Calculated properties

formula & space group & case & method & remark & result \\
\hline
ScSi$_{2}$NbO$_{8}$ & I$\bar{4}$m2 & - & r²SCAN & - & heat of formation -3.2 eV/atom \\
CaMg2Se3 & Immm & - & MS-B86bl & - & heat of formation -1.5 eV/atom \\
ZnAl$_{2}$TiO$_{6}$ & R3 & - & r2SCAN+D3(BJ) & - & one-third of the trace of the high-frequency dielectric tensor 4.249; n$_{avg}$ (long-wavelength limit, mean over directions) 2.061; signed birefringence (n$_{ε}$ − n$_{ω}$) -0.088 \\
Y3CuSi2Al3 & P-62m & on the lattice of Y3CuGa2Al3 & r²SCAN & - & bulk resistivity at room temperature 40 μΩ-cm \\
Cd$_{3}$SnSe$_{4}$ & I$\bar{4}$2m & - & PET-OMAD-S (machine-learned potential) & - & heat of formation -0.4 eV/atom \\
Sc2TeSe & R3m & - & PBEsol+SOC & doubtful: it includes the strain energy of another functional's geometry & heat of formation -1.5 eV/atom \\
Ga$_{2}$SeS$_{2}$ & Imm2 & - & PBEsol & - & V/N 22 Å^3/atom \\
Sc$_{2}$InGa$_{3}$N$_{6}$ & Pm & - & PBEsol & - & heat of formation -0.7 eV/atom \\
ScCuSe$_{2}$ & Pnma & - & TPSSh & - & theoretical energy gap 1.6 eV \\
InGaAlN$_{3}$ & P3m1 & - & PBEsol & doubtful & one-third of the trace of the high-frequency dielectric tensor 6.432; direction-averaged lattice contribution to the thermal conductivity at 300 K 75.60 W m-1 K-1; lattice contribution to the thermal conductivity normal to the c axis at 300 K 89.28 W m-1 K-1; c-axis κ$_{lat}$ at 300 K 48.24 W m-1 K-1; average lattice thermal conductivity of the isotopically pure crystal at 300 K 79.75 W m-1 K-1; n$_{avg}$ (long-wavelength limit, mean over directions) 2.536 \\
HfAu & P4/nmm & lattice fixed to that of TaAu & HSE06 & without LO-TO splitting & maximum zone-center phonon frequency (no LO-TO splitting) 179 cm^-1 \\
Mg2Cd3ZnS6 & C222 & - & LDA & - & hole effective mass m$_{h}$* harmonically averaged over directions 0.387 m0 \\
MoPtAl2 & P4/mmm & -1% biaxial strain in the (001) plane & HSE06 & - & V/N 14 Å^3/atom \\
Ag$_{2}$GeS$_{3}$ & Cc & +1% equibiaxial strain in (010) & PET-OMAD-S (machine-learned potential) & without LO-TO splitting & maximum zone-center phonon frequency (no LO-TO splitting) 395 cm^-1 \\
Cu2GaBS4 & I-4 & +3% uniaxial strain along [100] & PBEsol & - & theoretical direct band gap 1.732 eV \\
Pb$_{4}$CdSnSe$_{6}$ & P$\bar{3}$m1 & - & r²SCAN & - & heat of formation -0.6 eV/atom \\